Simulation summary

Calculations on C at the Σ9 (114)[11̄0] symmetric tilt boundary in face-centred cubic Ir (0.8 solute atoms per nm²) with PBEsol (remark: the same calculation in r2SCAN missed its lab check; a lower structure may exist) yield a min. E_seg, E(most stable segregation site) − E(most stable site in bulk Ir) of -1.65 eV. With RPBE, we obtain for C migration along the Ti-terminated Ir(111)/TiN(111) coincidence interface (matched at 16:13 surface cells, rotated by 13.9°, TiN strained by 0.8% and 0.8%) (remark: the same calculation in r2SCAN missed its lab check; an idealized interface; metastable, as the host can rebuild around the defect) an energy of the segregated solute minus that at its most stable site in bulk Ir of -2.00 eV. Calculations on Th diffusion along the coincidence interface of Ir(111) with Ta-terminated WC-type TaN(0001) (matched at 16:13 surface cells, rotated by 13.9°, TaN strained by 2.7% and 2.7%) with PBEsol (remark: the same calculation in r2SCAN missed its lab check; an idealized interface) yield an energy of the segregated solute minus that at its most stable site in bulk Ir of -0.68 eV.